[mBEEF] RuCoCu2Al6 (P3m1) (remark: doubtful: it includes the strain energy of another functional's geometry): enthalpy of formation = -0.5 eV per atom
[r²SCAN] GaInLi2Y4 (R-3m): electronic density of states near the Fermi level (within about 0.2 eV) = 0.680 states/eV per atom
[r²SCAN] Sc2CrPt9 (P4/mmm): electronic density of states near the Fermi level (within about 0.4 eV) = 0.808 states/eV per atom, spin polarisation of the electronic states near the Fermi level = 26.72 %, largest local spin magnetic moment μ_spin = 3.352 μ_B
[r2SCAN+D3(BJ)] C10H10Cl2CdN6O2 (P-1): computed VBM–CBM gap = 2.8 eV